DFT results

Hg2PBr in Pmma was studied in r2SCAN+rVV10, where its b-axis electron effective mass equals 0.090 m0, its conduction-band effective mass along c equals 0.36 m0 and its electron effective mass along [100] equals 0.36 m0.
BaP in Pbca was studied in r2SCAN+rVV10, where its electron effective mass along [100] equals 0.44 m0, its conduction-band effective mass along c equals 0.80 m0 and its b-axis electron effective mass equals 1.2 m0.
AlTeBr in P2₁/c was studied in r2SCAN+rVV10, where its b-axis electron effective mass equals 0.74 m0, its effective mass of electrons at an angle of 9° to the normal of the ab plane equals 0.98 m0 and its m_e* at 9° from a equals 2.5 m0.
GaIn₂TlCl₆ in R3 was studied in r2SCAN+rVV10, where its ab-plane effective electron mass equals 0.71 m0 and its conduction-band effective mass along c equals 1.1 m0.
LuLiP₂S₆ in C2/c was studied in r2SCAN+rVV10, where its b-axis electron effective mass equals 0.77 m0, its electron effective mass along [100] equals 0.95 m0 and its m_e* (⊥ ab) equals 5.1 m0.
PbCsSeF in R3̄m was studied in r2SCAN+rVV10, where its ab-plane effective electron mass equals 0.81 m0.
Sn₂BaP₂ in P4₂mc was studied in r2SCAN+rVV10, where its ab-plane effective electron mass equals 0.31 m0 and its conduction-band effective mass along c equals 1.3 m0.
orthorhombic BaI₂ in Pnma was studied in r2SCAN+rVV10, where its conduction-band effective mass along c equals 0.53 m0, its electron effective mass along [100] equals 0.54 m0 and its b-axis electron effective mass equals 0.67 m0.
Within r2SCAN+rVV10, NaAg2AsCl6 in R3 is found to have an ab-plane effective electron mass of 1.6 m0 and a conduction-band effective mass along c of 4.1 m0.
Within r2SCAN+rVV10, C₁₈H₁₇BrOTi in P1̄ is found to have a m_e* (10° from [001]) of 7.3 m0 and an electron effective mass m* along a direction tilted 10° from the reciprocal axis b* of 13 m0.
Mg₂Na₃F₇ in I4/mmm was studied in r2SCAN meta-GGA, where its ab-plane effective electron mass equals 0.57 m0 and its conduction-band effective mass along c equals 0.59 m0.
Within r2SCAN+rVV10, RhSrKCl₆ in P3̄1c is found to have an ab-plane effective electron mass of 18 m0 and a conduction-band effective mass along c of 15 m0.